r²SCAN gives B on Al's site next to interstitial N in wurtzite AlN [P63mc] (charge -1, atom: B with 4 N at 1.47 to 1.70 Å, part of the defect) a net Bader charge on B in the ground state of 2.15 e.
r²SCAN predicts that a vacant nitrogen site in c-BN (charge +3, atom: B with 3 N at 1.46 Å, 1.9 Å from the defect) has a net Bader charge on B in the ground state of 2.19 e and a change in B Bader charge relative to the perfect crystal of 0.00 e.
r2SCAN on r2SCAN+rVV10 geometries gives a B atom (in B2H5; bonded to 4 H and B) of reacted B2H6 (split into B2H5 (on Ni and Si) and H (on Si)) on bare Pnma-NiSi(010) (shortest cell edge along b) (coverage 0.89 per nm²) (remark: the thin slab distorts; the surface is metastable, as it has a lower form; other products may be lower) a B Bader charge (ground state) of 1.80 e, a Q_Bader of B (final state, incl. core-hole charge) of -0.18 e and an adsorbate's uptake of Bader electrons in response to core ionisation (overstates the charge transfer) of 0.83.
r²SCAN predicts that the V_Al–B complex in intermetallic CoAl [#221] (B next to 8 Co and 6 Al) (remark: run without spin, though r2SCAN would give the crystal moments) has a Bader charge on B of -0.32 e and a QTAIM atomic basin volume of B of 9.3 Å³.